First-principles data

ordered Ba$_{0.5}$Sr$_{0.5}$Au$_{2}$ (space group P6/mmm, no. 191), neutral Sr antisite on the Ba site, 24 atoms/cell
functional: r2SCAN+D4
electronic density of states near the Fermi level (within about 0.4 eV): 0.323 states/eV per atom

Hf3Zr2C5 (space group I4/mmm)
functional: PBEsol
electronic density of states near the Fermi level (within about 0.4 eV): 0.152 states/eV per atom

Rh$_{11}$NiMg$_{10}$P$_{2}$ (space group Cm, no. 8)
functional: HSE06
electronic density of states near the Fermi level (within about 0.4 eV): 0.247 states/eV per atom

Cu$_{2}$Sr$_{3}$Ge$_{3}$ (space group Cmcm, no. 63), neutral Ge self-interstitial, 32 atoms/cell
functional: PBEsol
remark: doubtful: it relaxed to a cell whose proportions differ from the given one's by over 8%
electronic density of states near the Fermi level (within about 0.4 eV): 0.497 states/eV per atom

CoRh$_{7}$ (space group Fm$\bar{3}$m, no. 225), Ir substitutional on Rh (next to 12 Rh), 1/28 substitution
functional: PBEsol
remark: not the ground state
electronic density of states near the Fermi level (within about 0.4 eV): 1.350 states/eV per atom
spin polarisation near the Fermi level: 0.61 %
total spin moment per cell: 12.34 μ_B
highest spin magnetic moment among all atomic sites: 1.868 μ_B

Ti3Zn3N (space group Fd-3m), Cd substituting for Zn (12-fold site), 1 in 12
functional: PBEsol
electronic density of states near the Fermi level (within about 0.4 eV): 0.716 states/eV per atom

Lu2SeS (space group P4/mmm)
functional: LDA
electronic density of states near the Fermi level (within about 0.4 eV): 0.424 states/eV per atom

MoZr$_{2}$Ge$_{2}$ (space group P4/mbm, no. 127), Hf substitutional on Zr, 1/12 substitution
functional: HISS
electronic density of states near the Fermi level (within about 0.4 eV): 0.239 states/eV per atom

Cu$_{4}$ScMg (space group F$\bar{4}$3m, no. 216), Ag substitutional on Mg, x_Ag = 12.5%
functional: r²SCAN
electronic density of states near the Fermi level (within about 0.4 eV): 0.487 states/eV per atom

RuCu8Al3 (space group P3m1)
functional: r2SCAN+SOC
electronic density of states near the Fermi level (within about 0.4 eV): 0.346 states/eV per atom

CaZn4Si3 (space group P4/mmm), neutral Si interstitial, 32-atom cell
functional: LDA
electronic density of states near the Fermi level (within about 0.4 eV): 0.234 states/eV per atom

Zr$_{4}$N$_{3}$ (space group I4/mmm, no. 139), neutral C interstitial defect, 35 atoms/cell
functional: OFR2
electronic density of states near the Fermi level (within about 0.4 eV): 0.412 states/eV per atom

BaCu8P4 (space group P-1), Au substituting for Cu (11-fold site), 1 in 16
functional: optPBE-vdW
electronic density of states near the Fermi level (within about 0.4 eV): 0.327 states/eV per atom

VPtS4 (space group C2/m)
functional: HSE06+D3(BJ)
electronic density of states near the Fermi level (within about 0.4 eV): 0.126 states/eV per atom
spin polarisation near the Fermi level: 62.18 %
highest spin magnetic moment among all atomic sites: 1.228 μ_B

ZnCo$_{2}$Y$_{6}$ (space group Immm, no. 71), Ta substitutional on Y (13-fold site), 1/24 substitution
functional: HSE12
electronic density of states near the Fermi level (within about 0.4 eV): 0.595 states/eV per atom

WTaSSe$_{3}$ (space group P$\bar{3}$m1, no. 164), neutral Cu interstitial defect, 36 atoms/cell
functional: r²SCAN
electronic density of states near the Fermi level (within about 0.4 eV): 0.365 states/eV per atom

SrMg2InGe (space group I4mm)
functional: HSE06
electronic density of states near the Fermi level (within about 0.4 eV): 0.227 states/eV per atom

La2Sc2Ge2N (space group I4/mmm), neutral Ge-on-Sc antisite, 35-atom cell
functional: r²SCAN
electronic density of states near the Fermi level (within about 0.4 eV): 0.553 states/eV per atom

Al$_{3}$Ru$_{6}$NbTi$_{2}$ (space group P$\bar{3}$m1, no. 164), neutral Al antisite on the Ru site (next to 4 Al, 1 Nb and 3 Ti), 36 atoms/cell
functional: PBEsol
electronic density of states near the Fermi level (within about 0.4 eV): 0.480 states/eV per atom

D022 Al$_{3}$V (space group I4/mmm, no. 139), Mn substitutional on Al (site 2 of 2), 1/27 substitution
functional: PBEsol
electronic density of states near the Fermi level (within about 0.4 eV): 0.398 states/eV per atom
spin polarisation near the Fermi level: 3.14 %
total spin moment per cell: 3.846 μ_B
highest spin magnetic moment among all atomic sites: 2.953 μ_B

Al$_{2}$Mn$_{2}$YC (space group P4/mmm, no. 123)
functional: PBEsol
electronic density of states near the Fermi level (within about 0.4 eV): 0.543 states/eV per atom
spin polarisation near the Fermi level: -13.94 %
highest spin magnetic moment among all atomic sites: 0.932 μ_B

Cu$_{5}$Co$_{3}$Ru$_{2}$ (space group P$\bar{6}$m2, no. 187)
functional: r²SCAN
electronic density of states near the Fermi level (within about 0.4 eV): 0.655 states/eV per atom
spin polarisation near the Fermi level: -8.41 %
highest spin magnetic moment among all atomic sites: 1.723 μ_B

LaRh2GaGe (space group I4mm), neutral La vacancy, 25-atom cell
functional: r²SCAN
electronic density of states near the Fermi level (within about 0.4 eV): 0.446 states/eV per atom

AlZn$_{4}$Pd$_{3}$La$_{2}$ (space group P$\bar{4}$m2, no. 115), neutral He interstitial defect, 30 atoms/cell
functional: r2SCAN+SOC
electronic density of states near the Fermi level (within about 0.4 eV): 0.490 states/eV per atom